First-principles data

1. Ca$_4$Ta$_2$O$_9$ [P-3c1, No. 165]: DD-r2SCANH with spin-orbit coupling calculated E$_g$ 7.55 eV
2. Cd$_4$BeTe$_5$ [Imm2, No. 44]: HSE06 calculated E$_g$ 1.83 eV